Calculated properties

When a Mg atom (in C5H5Mg; bonded to 5 C, and to 4 Cu of the surface) of reacted MgCp2 (split into C5H5Mg (on Cu) and C5H5 (on Cu)) on bare Cu(100) surface (surface coverage 0.99 nm⁻²) is calculated with PBEsol ΔSCF on r2SCAN+rVV10 geometries (remark: not checked against measurements; other products may be lower), the core-level Mg 2p3/2 binding-energy shift (relative to Mg bonded to 10 C in gaseous MgCp2, after adding the adsorbate-free surface's work function) is -2.06 eV. We ran r2SCAN ΔSCF on r2SCAN+rVV10 geometries on a Mg atom (in C5H5Mg; bonded to 5 C, and to 3 Pd of the surface) of reacted MgCp2 (split into C5H5Mg (on Pd) and C5H5 (on Pd)) on bare Pd(111) surface (surface coverage 0.95 nm⁻²) (remark: not checked against measurements; other products may be lower) and found that its core-level Mg 2p3/2 binding-energy shift (relative to Mg bonded to 10 C in gaseous MgCp2, after adding the adsorbate-free surface's work function) is -2.03 eV, its initial-state part of the Mg 2p3/2 shift (relative to Mg bonded to 10 C in gaseous MgCp2, after adding the adsorbate-free surface's work function) is 0.52 eV and its final-state (screening) part of the Mg 2p3/2 shift (relative to Mg bonded to 10 C in gaseous MgCp2, after adding the adsorbate-free surface's work function) is -2.55 eV.